{"formula": "monoclinic ordered Mg₀.₅Zn₀.₅GeO₂", "sg": "Pm", "case": "Pm atomic arrangement with 58% mixed pairs", "xc": "DFT-PBE", "remark": "doubtful: it includes the strain energy of another functional's geometry", "ΔE relative to the Pm ordered structure (50% unlike pairs) [meV/atom]": -55.44}